DFT results

cubic zinc-blende Ga0.75Sc0.25N with 8.33% of the cations substituted by Al, no applied stress, one SQS realization with cell contents Ga32Sc12Al4N48 | r²SCAN (remark: not checked against measurements) | E − Ewz 53.0 meV per formula unit
initially bare monoclinic HfO2(-111), after adsorbing 5.3 HBr per nm², removal of one surface atom as H2O(g), 1.31 nm² cell | rev-vdW-DF2//r²SCAN+rVV10 (remark: not checked against measurements; a rebuilt layer, which a real surface needn't reach; an upper bound) | lowest-energy removal cost among the sites examined, any ligands taken off the surface 1.21 eV
reaction ZrF4(NH3)(g) → ZrF3(NH3)(g) + F(g) | B2GP-PLYP-D3(BJ)//ωB97X-D3(BJ) (remark: not checked against measurements) | 0 K bond dissociation energy 6.79 eV
gas-phase reaction Ir(MeCp)(CO)2 + NH3 → Ir(NH2)(CO)2 + MeCpH | CCSD(T)//PBE0-D3(BJ) (remark: not checked against measurements; the saddle lies below the separated products; the barrier from the reactants' complex may be much higher) | enthalpy of activation, ΔH‡, at T = 298 K for a single step, with separated reactants as the zero of enthalpy 117.1 kJ/mol
gas-phase reaction SnH3(nPr) → SnH3 + nPr | a collision-limit estimate on ωB97M-V//PBE0-D3(BJ) (remark: not checked against measurements) | log10 of the upper-bound first-order rate constant (s⁻¹) in the high-pressure limit at 200 °C -11.0 | log10 of the upper-bound first-order rate constant (s⁻¹) in the high-pressure limit at 300 °C -5.7 | log10 of the upper-bound first-order rate constant (s⁻¹) in the high-pressure limit at 400 °C -2.1
gas-phase dissociation ZnCl(NEt2)⁻ → Zn(NEt2)⁻ + Cl | ωB97M-V//ωB97X-D3(BJ) (remark: not checked against measurements) | energy change on dissociation at 0 K 3.76 eV
an isolated pair of neutral C and Ne atoms, lowest electronic state found, classical scattering by the repulsive part of the potential, by centre-of-mass energy | scalar-relativistic PBE0 (remark: not checked against measurements) | σm at 100 eV 1.34 Å² | σm at 300 eV 0.718 Å² | σm at 1000 eV 0.288 Å² | σm at 3000 eV 0.0954 Å²
H-transfer step from adsorbed CH2CHCH2O to the Ru(0001) surface, CH2CHCH2O* → CH2CHCHO* + H* | RPBE//rev-vdW-DF2 (remark: not checked against measurements) | reaction energy for separately adsorbed reactants and products -0.37 eV
BaAg5 [P6/mmm, no. 191], monocrystalline with (11-20) top facet, current flow in the plane of that facet and normal to [0001], zero surface specularity | r²SCAN + a Boltzmann size-effect model (remark: not checked against measurements; its bulk resistivity comes from a calculation that missed its lab check) | ρ(295 K) of a square wire, w = h = 5 nm 90.1 uOhm cm | ρ(295 K) of a square wire, w = h = 10 nm 63.0 uOhm cm | ρ(295 K) of a square wire, w = h = 20 nm 49.7 uOhm cm
non-crystalline In–Ga–Zn oxide with [In]:[Ga]:[Zn] = 2:1:2, H atom (of a hydroxyl; nearest O at 0.983 and 1.79 Å; its O has Zn at 1.97 Å (which has 5 O), In at 2.25 Å (6 O)) at interstitial H (charge +1; as a hydroxyl; nearest metals Ga at 2.3 Å, Zn at 2.5 Å, In at 2.5 Å, Ga at 2.6 Å and Zn at 2.9 Å) | HSE06 on r²SCAN geometries (remark: such values missed their lab check, which had only other elements; a learned potential made the glass) | ²H C_Q 0.237 MHz | electric field gradient asymmetry parameter 0.07
gaseous SiH3Cl, name: chlorosilane | ωB97M-V//ωB97X-D3(BJ) | cation relaxation energy (E_relaxed − E_neutral geometry) -0.36 eV
amorphous InGaZnO4 of low density (4.75 g/cm³), O atom (bonded to 1 In and 2 Ga; 2.14 Å from the defect) at interstitial H (charge +1; as a hydroxyl; nearest metals Zn at 2.4 Å, In at 2.5 Å, Zn at 2.6 Å, Ga at 3.3 Å and Ga at 3.7 Å) | LAK on r²SCAN geometries (remark: such values missed their lab check; a learned potential made the glass) | NQCC C_Q for ¹⁷O 3.69 MHz